Relaxed structures from a DFT study of interstitial Cu at the Ga core of the 30° Shockley partial in GaSb (F-43m)

They can include metastable forms and reference structures, such as a clean host or a free molecule. Learned potentials proposed many of the starting structures, and made any amorphous part.

The defect in the dipole's cell (CuGa288Sb288, charge -1), relaxed in r2SCAN:
577
Lattice="23.1983 -21.2788 1.0439 21.9976 21.2788 -0.9209 0 0 17.3492" pbc="T T T"
Sb 13.516 10.178 -0.389
Ga 31.071 11.063 -0.31
Sb 18.607 6.633 -0.199
Sb 26.135 6.611 -0.167
Ga 21.12 7.506 -0.164
Ga 28.629 7.497 -0.226
Sb 21.087 10.162 -0.177
Sb 28.59 10.15 -0.228
Ga 23.594 11.041 -0.171
Ga 16.042 11.053 -0.249
Sb 16.067 13.718 -0.219
Ga 26.091 14.586 -0.164
Ga 18.676 3.979 -0.127
Ga 26.223 3.955 -0.109
Sb 23.592 13.699 -0.132
Ga 18.591 14.592 -0.143
Sb 26.118 17.242 -0.084
Sb 18.654 17.251 -0.054
Ga 23.839 0.421 0.048
Ga 21.176 18.151 -0.025
Sb 14.018 -0.483 0.149
Ga 16.462 0.447 0.057
Ga 14.035 -3.146 0.304
Ga 29.061 -3.01 0.264
Sb 31.688 -7.496 0.43
Sb 34.207 -3.861 0.427
Ga 11.607 -6.83 0.503
Ga 34.205 -6.546 0.529
Sb 11.626 -4.215 0.51
Sb 9.076 -7.583 0.643
Ga 6.605 -3.13 0.774
Ga 36.751 -3.034 0.931
Sb 6.647 -0.452 0.934
Ga 4.211 0.481 1.047
Sb 44.587 -0.46 1.183
Ga 42.108 0.441 1.246
Sb 4.563 3.122 1.306
Sb 36.904 -0.383 1.434
Ga 7.119 3.991 1.374
Sb 7.177 6.652 1.477
Ga 37.302 4.041 1.624
Sb 37.344 6.684 1.66
Ga 9.714 7.504 1.69
Ga 12.255 11.102 1.75
Sb 12.359 3.044 1.83
Sb 34.81 3.222 1.846
Ga 32.346 7.572 1.809
Sb 32.336 10.21 1.835
Ga 29.983 3.95 1.934
Ga 14.867 3.973 1.947
Sb 14.812 6.633 1.861
Sb 29.886 6.614 1.928
Sb 17.311 10.173 1.933
Ga 27.341 11.033 1.949
Sb 10.365 -0.675 2.005
Sb 22.378 6.618 2.013
Ga 17.331 7.514 1.954
Ga 24.882 7.496 2
Sb 24.843 10.151 1.993
Ga 19.828 11.049 1.989
Sb 19.84 13.707 2.028
Sb 27.33 13.685 1.985
Ga 22.35 14.593 2.047
Sb 32.485 -0.437 2.075
Ga 27.666 0.4 2.089
Sb 19.947 3.088 2.064
Sb 27.487 3.068 2.056
Ga 22.453 3.963 2.072
Sb 22.4 17.25 2.136
Ga 24.905 18.15 2.113
Sb 25.154 -0.453 2.201
Ga 20.099 0.438 2.238
Sb 17.61 -0.452 2.286
Ga 12.734 0.437 2.261
Sb 20.253 -18.171 2.386
Ga 22.756 -17.268 2.35
Sb 22.827 -14.612 2.43
Ga 25.338 -13.723 2.441
Ga 22.829 -6.641 2.437
Sb 22.772 -3.988 2.368
Ga 17.754 -3.105 2.393
Ga 25.276 -3.103 2.364
Ga 17.838 -13.716 2.497
Sb 17.848 -11.064 2.522
Sb 25.366 -11.065 2.471
Ga 20.345 -10.18 2.473
Ga 27.882 -10.179 2.517
Sb 20.327 -7.526 2.455
Sb 27.881 -7.521 2.488
Ga 15.312 -6.663 2.537
Sb 15.272 -4.008 2.482
Sb 30.369 -3.96 2.457
Ga 30.395 -6.615 2.572
Ga 10.335 -3.264 2.616
Ga 32.884 -3.012 2.551
Sb 32.939 -11.095 2.682
Ga 12.846 -10.222 2.664
Sb 12.833 -7.58 2.696
Sb 35.473 -7.497 2.734
Ga 7.822 -6.714 2.828
Ga 34.767 0.684 2.799
Sb 7.839 -4.071 2.888
Ga 38.005 -6.648 2.981
Ga 8.108 0.453 2.994
Sb 38.059 -3.985 3.07
Ga 40.609 -3.13 3.169
Sb 3.047 -0.46 3.219
Ga 0.573 0.453 3.285
Sb 40.886 -0.476 3.406
Ga 38.415 0.389 3.522
Sb 8.429 3.069 3.529
Sb 38.527 3.083 3.739
Ga 36.103 7.551 3.85
Ga 10.997 3.885 3.922
Sb 10.993 6.575 3.892
Sb 13.516 10.179 3.947
Ga 33.599 4.16 4.018
Sb 33.582 6.771 3.983
Ga 13.515 7.5 4.002
Ga 31.086 11.06 4.025
Sb 31.189 3.082 4.139
Sb 18.6 6.626 4.139
Ga 28.638 7.507 4.098
Sb 28.596 10.162 4.107
Ga 16.039 11.06 4.089
Sb 16.058 13.726 4.121
Sb 16.152 3.087 4.159
Sb 23.722 3.081 4.25
Ga 18.669 3.97 4.212
Ga 26.22 3.957 4.208
Sb 26.144 6.615 4.166
Ga 21.114 7.503 4.172
Sb 21.088 10.16 4.159
Ga 23.595 11.044 4.165
Sb 23.603 13.703 4.202
Ga 18.583 14.593 4.201
Ga 26.106 14.592 4.172
Sb 26.154 17.253 4.249
Ga 31.295 0.398 4.284
Sb 18.638 17.251 4.297
Ga 21.157 18.148 4.32
Sb 21.398 -0.452 4.391
Sb 28.81 -0.452 4.365
Ga 16.293 0.442 4.424
Ga 23.889 0.429 4.356
Sb 23.993 -18.162 4.512
Ga 26.515 -17.26 4.526
Ga 21.51 -3.105 4.525
Sb 13.79 -0.477 4.543
Ga 19.01 -17.276 4.576
Sb 19.077 -14.618 4.646
Sb 26.591 -14.604 4.613
Ga 21.577 -13.726 4.608
Sb 21.596 -11.068 4.639
Ga 24.102 -10.182 4.636
Sb 24.089 -7.527 4.616
Ga 19.074 -6.647 4.625
Ga 26.6 -6.644 4.641
Sb 19.018 -3.994 4.56
Sb 26.551 -3.991 4.558
Ga 14.008 -3.127 4.645
Ga 29.063 -3.093 4.59
Ga 29.115 -13.722 4.679
Sb 29.154 -11.059 4.7
Ga 16.6 -10.186 4.702
Sb 16.58 -7.536 4.691
Sb 14.115 -11.092 4.798
Ga 31.681 -10.173 4.823
Sb 31.697 -7.498 4.765
Ga 11.544 -6.653 4.85
Sb 34.255 -3.893 4.773
Ga 34.223 -6.572 4.874
Sb 11.521 -3.982 4.863
Sb 9.068 -7.572 4.981
Ga 6.665 -3.143 5.105
Sb 6.913 -0.477 5.211
Ga 36.814 -3.09 5.256
Ga 4.412 0.453 5.338
Ga 34.892 0.698 5.286
Sb 44.513 -0.462 5.555
Ga 42.036 0.445 5.636
Sb 4.59 3.111 5.632
Sb 37.187 -0.47 5.714
Ga 7.133 3.981 5.693
Sb 7.188 6.646 5.802
Ga 37.339 4.057 5.928
Sb 37.358 6.694 5.997
Ga 9.721 7.5 6.021
Sb 34.866 3.212 6.106
Ga 12.257 11.092 6.091
Sb 12.32 3.025 6.187
Sb 14.8 6.614 6.202
Ga 32.345 7.574 6.183
Sb 32.333 10.211 6.187
Ga 14.848 3.948 6.291
Ga 29.936 3.975 6.293
Sb 22.379 6.619 6.347
Sb 29.874 6.633 6.27
Ga 17.322 7.503 6.292
Ga 24.882 7.495 6.332
Sb 24.841 10.15 6.329
Sb 17.309 10.165 6.266
Ga 19.828 11.041 6.325
Ga 27.339 11.029 6.287
Sb 27.323 13.68 6.329
Sb 32.721 -0.395 6.412
Sb 19.951 3.088 6.398
Sb 27.453 3.08 6.399
Ga 22.454 3.964 6.406
Sb 19.845 13.7 6.361
Ga 22.355 14.59 6.379
Ga 24.916 18.155 6.437
Ga 20.124 0.438 6.53
Ga 27.579 0.424 6.529
Sb 22.41 17.249 6.463
Sb 17.642 -0.457 6.555
Sb 25.096 -0.46 6.567
Sb 20.243 -18.168 6.729
Ga 22.75 -17.266 6.693
Sb 22.768 -3.99 6.709
Ga 17.755 -3.11 6.717
Ga 25.272 -3.11 6.706
Sb 22.823 -14.61 6.771
Ga 17.849 -13.708 6.83
Ga 25.333 -13.716 6.781
Sb 25.367 -11.059 6.809
Ga 20.348 -10.177 6.814
Sb 20.325 -7.525 6.799
Sb 27.886 -7.516 6.826
Ga 22.827 -6.643 6.779
Sb 15.274 -4.014 6.801
Sb 30.374 -3.957 6.801
Ga 12.566 0.42 6.763
Sb 17.851 -11.059 6.862
Ga 27.885 -10.176 6.857
Ga 15.317 -6.668 6.861
Ga 30.407 -6.621 6.905
Ga 32.894 -3.028 6.852
Sb 32.942 -11.1 7.019
Ga 12.844 -10.228 6.964
Sb 12.835 -7.587 6.96
Sb 35.475 -7.511 7.083
Ga 10.304 -3.26 7.142
Ga 7.815 -6.724 7.174
Ga 38.003 -6.656 7.335
Sb 7.814 -4.085 7.263
Sb 38.05 -3.993 7.444
Ga 40.591 -3.121 7.523
Sb 3.105 -0.453 7.482
Ga 7.935 0.479 7.5
Ga 0.628 0.454 7.567
Sb 10.287 -0.667 7.753
Sb 40.781 -0.458 7.801
Sb 8.39 3.09 7.885
Ga 38.297 0.47 7.955
Sb 38.509 3.133 8.092
Sb 10.983 6.58 8.234
Ga 36.1 7.56 8.186
Ga 10.975 3.895 8.272
Ga 33.629 4.02 8.317
Sb 33.613 6.674 8.311
Ga 13.511 7.494 8.341
Sb 13.519 10.169 8.284
Ga 28.622 7.499 8.447
Sb 28.588 10.152 8.446
Ga 16.044 11.048 8.426
Ga 31.071 11.062 8.365
Ga 31.384 0.467 8.535
Sb 16.172 3.084 8.495
Sb 31.168 3.115 8.477
Ga 18.677 3.979 8.547
Sb 18.607 6.633 8.476
Sb 26.128 6.616 8.507
Ga 21.12 7.505 8.511
Sb 21.087 10.161 8.498
Ga 23.594 11.04 8.504
Sb 16.072 13.712 8.457
Sb 23.592 13.698 8.543
Ga 18.594 14.59 8.532
Ga 26.091 14.585 8.511
Sb 23.707 3.078 8.592
Ga 26.203 3.961 8.564
Sb 18.66 17.248 8.624
Sb 26.118 17.242 8.592
Sb 21.334 -0.454 8.741
Sb 28.894 -0.448 8.684
Ga 16.463 0.446 8.731
Ga 23.824 0.424 8.716
Ga 21.18 18.15 8.651
Sb 24.005 -18.162 8.842
Sb 14.018 -0.484 8.823
Ga 19.013 -17.272 8.921
Ga 26.525 -17.263 8.852
Sb 26.596 -14.607 8.942
Ga 21.575 -13.725 8.949
Sb 19.002 -3.991 8.899
Sb 26.553 -3.986 8.898
Ga 21.497 -3.106 8.864
Ga 29.066 -3.096 8.934
Sb 19.074 -14.614 8.988
Ga 29.123 -13.734 9.009
Sb 21.599 -11.068 8.977
Sb 29.155 -11.068 9.036
Ga 16.588 -10.189 9.04
Ga 24.105 -10.18 8.976
Sb 16.563 -7.536 9.031
Sb 24.095 -7.525 8.953
Ga 19.058 -6.645 8.965
Ga 26.607 -6.642 8.979
Ga 14.035 -3.147 8.979
Sb 14.091 -11.068 9.135
Sb 31.69 -7.504 9.106
Sb 34.227 -3.887 9.108
Ga 31.68 -10.181 9.16
Ga 11.606 -6.83 9.177
Ga 34.211 -6.571 9.208
Sb 11.625 -4.216 9.184
Sb 9.075 -7.583 9.318
Ga 6.604 -3.129 9.449
Ga 36.772 -3.045 9.605
Sb 6.647 -0.452 9.611
Ga 4.21 0.48 9.724
Sb 44.597 -0.462 9.861
Ga 42.122 0.441 9.93
Sb 4.562 3.122 9.981
Ga 7.118 3.989 10.049
Sb 36.94 -0.4 10.08
Sb 7.176 6.65 10.152
Ga 37.31 4.048 10.301
Sb 37.347 6.688 10.336
Ga 9.714 7.5 10.365
Ga 12.258 11.086 10.423
Sb 12.36 3.043 10.505
Sb 34.824 3.223 10.506
Sb 14.812 6.631 10.537
Ga 32.353 7.56 10.484
Sb 32.335 10.201 10.507
Ga 14.868 3.972 10.623
Sb 29.879 6.631 10.608
Ga 17.332 7.512 10.63
Sb 17.312 10.172 10.61
Ga 27.34 11.032 10.626
Sb 10.366 -0.675 10.68
Sb 19.946 3.087 10.741
Sb 27.457 3.081 10.738
Ga 29.941 3.975 10.673
Sb 22.377 6.618 10.689
Ga 24.88 7.495 10.681
Sb 24.842 10.15 10.669
Ga 19.829 11.047 10.665
Sb 19.84 13.706 10.705
Sb 27.329 13.685 10.66
Ga 22.35 14.592 10.723
Sb 32.518 -0.444 10.758
Ga 27.604 0.425 10.84
Ga 22.451 3.963 10.754
Sb 22.401 17.249 10.813
Ga 24.906 18.15 10.789
Sb 25.114 -0.459 10.879
Ga 12.735 0.436 10.936
Ga 20.1 0.438 10.917
Ga 22.759 -17.268 11.027
Sb 22.768 -3.99 11.042
Ga 25.272 -3.109 11.048
Sb 17.61 -0.452 10.962
Sb 20.257 -18.171 11.064
Sb 22.828 -14.613 11.106
Ga 25.339 -13.725 11.116
Sb 25.365 -11.067 11.147
Ga 20.346 -10.18 11.148
Sb 20.326 -7.527 11.13
Ga 22.827 -6.643 11.113
Ga 17.753 -3.106 11.069
Ga 17.84 -13.713 11.171
Sb 17.848 -11.063 11.197
Ga 27.881 -10.185 11.193
Sb 27.875 -7.527 11.166
Ga 15.311 -6.665 11.212
Ga 30.392 -6.637 11.249
Sb 15.271 -4.01 11.156
Sb 30.347 -3.978 11.15
Ga 32.859 -3.058 11.2
Ga 12.844 -10.225 11.339
Ga 10.335 -3.264 11.291
Ga 34.806 0.702 11.299
Sb 32.939 -11.1 11.359
Sb 12.831 -7.582 11.37
Sb 35.48 -7.517 11.408
Ga 7.822 -6.713 11.502
Sb 7.838 -4.07 11.562
Ga 38.008 -6.659 11.657
Sb 38.062 -3.997 11.749
Ga 8.109 0.453 11.669
Ga 40.61 -3.132 11.844
Sb 3.047 -0.46 11.897
Ga 0.574 0.453 11.966
Sb 40.879 -0.476 12.078
Ga 38.408 0.383 12.191
Sb 8.43 3.068 12.204
Sb 38.524 3.076 12.417
Ga 36.1 7.549 12.525
Ga 10.998 3.884 12.597
Sb 10.993 6.574 12.567
Sb 13.516 10.176 12.625
Ga 33.61 4.146 12.672
Sb 33.582 6.761 12.662
Ga 13.515 7.498 12.679
Ga 31.087 11.059 12.697
Sb 16.153 3.087 12.835
Sb 31.187 3.09 12.828
Sb 18.6 6.626 12.816
Sb 26.143 6.614 12.846
Ga 28.637 7.508 12.791
Sb 21.088 10.16 12.835
Sb 28.596 10.162 12.784
Ga 23.596 11.043 12.841
Ga 16.039 11.059 12.766
Sb 16.057 13.725 12.8
Ga 26.106 14.592 12.847
Ga 31.232 0.407 12.894
Sb 23.722 3.08 12.932
Ga 18.67 3.969 12.89
Ga 26.22 3.956 12.919
Ga 21.114 7.502 12.851
Sb 23.603 13.702 12.878
Ga 18.582 14.592 12.876
Sb 26.155 17.252 12.925
Sb 18.636 17.25 12.974
Ga 21.154 18.148 12.995
Sb 21.398 -0.453 13.072
Sb 28.771 -0.454 13.069
Ga 16.294 0.442 13.101
Ga 23.888 0.428 13.057
Sb 23.993 -18.163 13.189
Ga 26.515 -17.261 13.202
Sb 19.018 -3.995 13.235
Sb 26.541 -3.994 13.241
Ga 21.51 -3.105 13.203
Sb 13.791 -0.478 13.218
Ga 19.006 -17.279 13.251
Sb 19.075 -14.621 13.321
Sb 26.59 -14.605 13.289
Ga 21.574 -13.728 13.283
Sb 21.594 -11.07 13.314
Ga 24.1 -10.184 13.312
Sb 24.085 -7.529 13.292
Ga 19.073 -6.648 13.301
Ga 26.596 -6.648 13.32
Ga 14.009 -3.127 13.32
Ga 29.05 -3.095 13.285
Ga 29.115 -13.724 13.354
Sb 29.153 -11.061 13.376
Ga 16.598 -10.187 13.377
Sb 16.58 -7.537 13.365
Sb 31.695 -7.501 13.444
Sb 34.248 -3.903 13.429
Sb 14.113 -11.094 13.472
Ga 31.679 -10.176 13.498
Ga 11.544 -6.653 13.524
Ga 34.223 -6.579 13.533
Sb 11.521 -3.982 13.537
Sb 9.068 -7.572 13.653
Ga 6.666 -3.143 13.78
Ga 34.808 0.625 13.803
Ga 36.807 -3.08 13.921
Sb 6.914 -0.477 13.887
Ga 4.413 0.453 14.014
Sb 44.502 -0.461 14.232
Ga 42.021 0.442 14.313
Sb 4.591 3.111 14.308
Sb 37.137 -0.457 14.365
Ga 7.133 3.982 14.368
Sb 7.188 6.646 14.477
Ga 37.304 4.03 14.6
Sb 37.346 6.675 14.669
Ga 9.721 7.502 14.696
Sb 34.835 3.154 14.776
Ga 12.254 11.1 14.765
Sb 12.32 3.025 14.862
Sb 14.799 6.616 14.879
Sb 29.88 6.621 14.95
Ga 32.34 7.581 14.854
Sb 17.308 10.165 14.943
Sb 32.334 10.216 14.859
Sb 32.626 -0.416 15.003
Ga 14.848 3.949 14.967
Ga 29.972 3.96 15.027
Sb 22.381 6.618 15.024
Ga 17.322 7.504 14.968
Ga 24.884 7.494 15.014
Sb 24.842 10.149 15.005
Ga 19.827 11.042 15
Ga 27.339 11.029 14.965
Sb 19.843 13.701 15.037
Sb 27.324 13.68 15.004
Sb 19.953 3.088 15.076
Sb 27.48 3.065 15.084
Ga 22.457 3.963 15.09
Ga 22.354 14.591 15.054
Sb 22.409 17.249 15.138
Ga 24.915 18.155 15.112
Sb 17.644 -0.457 15.232
Ga 20.126 0.438 15.212
Sb 25.12 -0.456 15.255
Ga 27.621 0.403 15.304
Sb 20.237 -18.17 15.405
Ga 22.745 -17.268 15.369
Sb 22.82 -14.612 15.446
Sb 22.768 -3.991 15.386
Ga 17.756 -3.109 15.393
Ga 25.27 -3.106 15.395
Ga 12.567 0.42 15.437
Ga 17.838 -13.72 15.503
Ga 25.33 -13.717 15.456
Sb 17.846 -11.067 15.537
Sb 25.364 -11.061 15.484
Ga 20.343 -10.182 15.488
Ga 27.881 -10.176 15.532
Sb 20.323 -7.528 15.474
Sb 27.883 -7.517 15.503
Ga 15.318 -6.666 15.536
Ga 22.824 -6.644 15.456
Sb 15.275 -4.013 15.476
Sb 30.359 -3.952 15.493
Ga 32.875 -3.022 15.486
Ga 12.846 -10.226 15.639
Sb 12.836 -7.585 15.634
Ga 30.399 -6.612 15.58
Sb 32.941 -11.097 15.694
Sb 35.468 -7.501 15.756
Ga 7.816 -6.726 15.848
Ga 10.305 -3.26 15.816
Sb 7.815 -4.086 15.937
Ga 37.997 -6.647 16.009
Sb 38.036 -3.983 16.117
Ga 40.58 -3.121 16.194
Sb 3.102 -0.452 16.156
Ga 0.624 0.454 16.24
Ga 7.936 0.479 16.175
Sb 10.288 -0.668 16.427
Sb 40.748 -0.457 16.473
Ga 38.252 0.468 16.625
Sb 8.391 3.091 16.56
Sb 38.493 3.129 16.763
Ga 10.975 3.896 16.946
Sb 10.983 6.582 16.909
Ga 36.114 7.577 16.857
Ga 33.576 4.079 16.989
Sb 33.625 6.719 16.985
Ga 13.509 7.501 17.016
Ga 34.172 0.885 17.135
Sb 31.21 2.986 17.142
Cu 31.557 0.465 17.191
Sb 16.171 3.085 17.17
Sb 23.721 3.077 17.269
Sb 21.344 -0.452 17.419
Sb 29.115 -0.372 17.364
Sb 24.004 -18.163 17.516
Ga 26.525 -17.263 17.527
Ga 21.499 -3.103 17.54
Ga 19.002 -17.276 17.595
Sb 26.596 -14.606 17.616
Ga 21.57 -13.727 17.623
Sb 24.096 -7.524 17.628
Ga 19.062 -6.641 17.64
Sb 19.005 -3.988 17.574
Sb 26.569 -3.977 17.574
Sb 19.068 -14.618 17.661
Ga 29.123 -13.731 17.684
Sb 21.597 -11.07 17.652
Sb 29.155 -11.065 17.71
Ga 16.594 -10.18 17.714
Ga 24.103 -10.179 17.65
Sb 16.568 -7.53 17.706
Ga 26.606 -6.63 17.654
Sb 14.099 -11.056 17.81
Ga 31.679 -10.172 17.833
